dinickel silicide (Pnma), chromium-for-silicon substitution by RPBE on r²SCAN geometries (remark: not checked against measurements) → solution energy (against bulk Cr and bulk Si) 1.96 eV
bare (10$\bar{1}$0)-oriented β-Si$_3$N$_4$ surface, F atom (in F4W; bonded to W; one of 4 alike) of reacted WF6 (split into F4W (on N) and 2 × F (on Si)), 0.76 nm⁻² coverage by HSE06 ΔSCF on r²SCAN+rVV10 geometries (remark: its lab check passed, but had no case like this; other products may be lower; less sure, as electrons probably drifted into a level that the hole pulls down) → core-level F 1s binding energy (from the vacuum level of the adsorbate-free surface, calibrated to one measured line) 690.76 eV
fluorinated monoclinic HfO2(-111), with 18.3 F per nm², one impact of a neutral 50 eV Ne atom, incident along the normal, on a line that passes 1.14 Å from F 1.0 Å above the top and 1.30 Å from Hf 0.5 Å below the top, slab at 0 K, depths below the host's highest atom, negative above it by r²SCAN molecular dynamics (remark: one trajectory, not a mean) → depth of the projectile (at 20.3 fs) 0.23 Å, depth of the projectile (at 24.2 fs) 0.79 Å, depth of the projectile (at 27.7 fs) 1.23 Å, depth of the projectile (at 57.9 fs) 2.72 Å, depth of the projectile (at 155.1 fs) 1.60 Å, depth of the projectile (at 286.7 fs) 1.42 Å
cubic Sc2O3 (Ia-3), Fe on Sc's site, on the 8a site with 6 O neighbours at a mean 2.12 Å by HSE06 hybrid DFT (remark: less sure for a partly filled d or f shell; the host's gap may be too narrow; this method missed its lab check) → transition level above valence band (0/-1) 3.44 eV, transition level below conduction band (0/-1) 2.27 eV
adsorbate-free α-Al$_2$O$_3$(1$\bar{1}$02), ordered monolayer of the sulfonic acid C18H38O3S (R-SO3H → RSO3* + H*, R = octadecyl, H* on a surface anion), Γ = 4.11 molecules nm⁻², 1/cell by BEEF-vdW on rev-vdW-DF2 geometries (remark: this kind of calculation missed its lab check; such changes were mostly too negative) → change in work function on coating (the step in the vacuum level, with no band bending) -1.06 eV
dimerized Si(100) (2×1) with a monolayer of F, one on each dimer atom, I atom (in H2ISi; bonded to Si) of reacted SiH2I2 (split into FH2ISi (with F from the slab, with no bond to the surface) and I (on Si)), 0.85 nm⁻² coverage by HSE06 ΔSCF on r²SCAN+rVV10 geometries (remark: its lab check passed, but had no case like this; other products may be lower) → core-level I 3d5/2 binding energy (from the vacuum level of the adsorbate-free surface, calibrated to one measured line) 626.04 eV
reaction Ti(N(CH3)2)3(Cp)* → Ti(CH3NCH2)(N(CH3)2)2(Cp)* + H* on Si-terminated C54-TiSi2(111) precovered with 17.6 Ti per nm², 1.82 nm² surface supercell by optB88-vdW//rev-vdW-DF2 (remark: the same calculation in rev-vdW-DF2 missed its lab check on clean surfaces' barriers; the program warned about an electronic state) → energy of the transition state relative to the gas-phase reactant -3.19 eV
amorphous In-Ga oxide (In:Ga = 1:1), Ga atom (bonded to 4 O; 2.94 Å from the defect) at an O vacancy holding one H (charge +1; as H on metal; the missing O was bonded to 3 Ga; nearest metals Ga at 1.7 Å, Ga at 2.0 Å, Ga at 2.3 Å, Ga at 3.3 Å and In at 3.5 Å) by LAK on r²SCAN geometries (remark: such values missed their lab check; a learned potential made the glass; the sign means little, as η is near 1) → quadrupole coupling C_Q of ⁷¹Ga 13.8 MHz
uncovered (111) face of copper, C atom (bonded to 3 H and C; one of 4 alike) of intact adsorbed SiH2(NEt2)2, 0.67 nm⁻² coverage by r²SCAN on r²SCAN+rVV10 geometries → Bader charge of C (ground state) -0.02 e, range of the initial-state C 1s shifts over the like atoms (highest less lowest) 0.32 eV
unterminated a-InGaZnO$_4$ slab, etch step (*Br)(*OH)GaBr2 → the surface without it + GaBr3(g) (GaBr3 leaving; once the site has reacted with 3 HBr), Ga site with initial bond lengths Ga-O 1.93 Å and Ga-Br 2.28, 2.28, 2.39 Å, breaking the 1.93 Å bond, 1.16 nm² cell by r²SCAN+rVV10 (remark: one patch of a glass that a learned potential made) → change in the cell's outward dipole (after the step, with any gaseous product gone, from the surface before the step) -0.02 e Å
m-zirconia, complex formed by a titanium-for-zirconium substitution and interstitial oxygen, most stable configuration of each charge state by DD-r²SCAN (remark: not checked against measurements) → relaxation volume (charge -2, Fermi level at the valence band top) -2.1 Å³, relaxation volume (charge -2, Fermi level at the conduction band bottom) -2.7 Å³, slope of the formation energy with tensile biaxial strain in the (001) plane (charge -2, Fermi level at the valence band top) 108 meV/%, slope of the formation energy with tensile strain under uniaxial stress along [100] (charge -2, Fermi level at the valence band top) 28 meV/%
iridium monosilicide (Pnma), potassium-for-iridium substitution by r2SCAN meta-GGA (remark: not checked against measurements) → solution energy (against bulk K and bulk Ir) 5.56 eV